First-principles data

Crystal  Symmetry  System  Theory  Remark  Result
Ba12Sr4HfTi15O48  R3m  -  r²SCANh  -  volume 13 Å3/atom
KGaSb4  Pnma  (001) surface  r²SCAN+rVV10  may be polar  E_surf 0.6 J/m2